Calculated properties

r²SCAN predicts that substitutional Hg at the Σ9 (221)[1-10] symmetric tilt grain boundary of fcc Al (coverage of 1 Hg per 0.48 nm² of grain boundary, strained in tension perpendicular to the boundary at 0 K without Poisson contraction, 80-site bicrystal supercell with a smallest lateral dimension of 5.6 Å and boundaries separated by 14 Å) (remark: not checked against measurements) has a last normal stress before it first gives way of 7.4 GPa.